Calculated properties

With PBEsol, we obtain for t-phase (P42/nmc) HfO2 containing 6.25 at.% Sr on a cation basis and compensating V_O on 3.12% of the O sites, with Sr successively filling adjacent cation planes parallel to (001) of the polar phase (stress-free, Hf30Sr2O62 cell) (remark: the same calculation in r2SCAN+rVV10 missed its lab check; the tetragonal cell is distorted, and is tetragonal only on average) a mean static dielectric constant at fixed strain of 31.2, a smallest eigenvalue of the static εr tensor at zero strain change of 26.9, an intermediate principal value of the clamped static dielectric tensor of 30.3 and a largest principal static εr at constant strain of 36.5.